First-principles data

1. hcp Co (P6_3/mmc), Li at a substitutional site: RPBE on-site magnetic moment of the solute 0.0 μB, defect-induced magnetic moment change ΔM -1.9 μB
2. Au (Fm-3m), vanadium (V, which isn't a vacancy) on Au's site next to a vacancy of Au, in the lowest form on its migration path: GGA-PBEsol on-site magnetic moment of the solute 2.2 μB, defect-induced magnetic moment change ΔM 3.1 μB
3. fcc Ni, Rh at a substitutional site: RPBE on-site magnetic moment of the solute 0.6 μB, defect-induced magnetic moment change ΔM 0.2 μB
4. hexagonal close-packed Ti, Mn at a substitutional site: RPBE on-site magnetic moment of the solute 3.2 μB, defect-induced magnetic moment change ΔM 3.7 μB
5. bcc Nb, Co at a substitutional site: GGA-PBEsol on-site magnetic moment of the solute 0.0 μB, defect-induced magnetic moment change ΔM 0.0 μB
6. alpha-Fe, In at a substitutional site: RPBE on-site magnetic moment of the solute -0.1 μB, defect-induced magnetic moment change ΔM -1.5 μB